{"compound": "As dangling bond (backed by one Al, one Ga and one In) with added H near the interface of Al2O3 on As-terminated In0.5Ga0.5As(001)", "system": "1.1 Å deep in In₀.₅Ga₀.₅As, interface 1, top As-terminated In₀.₅Ga₀.₅As(001)/Al₂O₃ interface", "method": "r2SCAN", "remark": "one site in one model; shallow levels aren't counted; a lower structure may be missing", "stable charge across the gap of In0.5Ga0.5As [e]": 0.00}